Ca2ClFAt2 (P-4m2) by rev-vdW-DF2 → calculated band gap 3.09 eV
NbWSSe3 (P3m1), P = 8 GPa by HISS → calculated band gap 0.00 eV
Na2TlCl3 (Immm) by r²SCAN → volume 26.3 Å³/atom
BaZn3Ga (I4mm) by GGA-PBEsol → energy of formation -0.26 eV/atom
NaGaSTe (Cc) by GGA-PBEsol → hole mass (harmonic mean over directions) 0.513 m_e, shear modulus (Hill average) 10.48 GPa, Young's modulus (Hill average) 27.91 GPa, Poisson's ratio (Hill average) 0.332, longitudinal speed of sound in a polycrystal 3.290 km/s
Rb2LiAlF6 (P-3m1), -2% (11-20) biaxial strain by MS2 → calculated band gap 7.72 eV
Li2Ba2PAs (P-6m2) by SCAN+rVV10 → energy of formation -1.13 eV/atom
HfMo2CN2 (I4mm), on the lattice of HfNb2CN2 by r²SCAN → resistivity times mean free path, ρλ (along c) 225.4 10⁻¹⁶ Ω m²
Sc2Ti4O11 (C2/m) by r²SCAN → energy of formation -3.39 eV/atom
Ta2AsP (Pmc21) by PET-OMAD-S (machine-learned potential) (remark: without LO-TO splitting) → top optical phonon 368 cm-1
NaLi3Te2 (P-4m2) by PBEsol+D3 → shear modulus (Hill average) 14.22 GPa, Young's modulus (Hill average) 36.08 GPa, elastic constant C11 48.48 GPa, elastic constant C12 13.64 GPa, elastic constant C13 16.16 GPa
ZnHfN2 (R-3m) by MS0 → hole mass (harmonic mean over directions) 0.487 m_e, energy relative to the P3m1 structure 84.46 meV/atom
Ag3Bi (Pmmn) by HSE → density of states within about 0.2 eV of the Fermi level 0.242 states/eV per atom
Ba2InO3Br (P4/nmm) by HSE → calculated band gap 3.27 eV
Y2CoPtB (P4/mmm) by HSE → volume 18.3 Å³/atom
CaAuAgSiGe (C2221) by HSE → calculated band gap 0.00 eV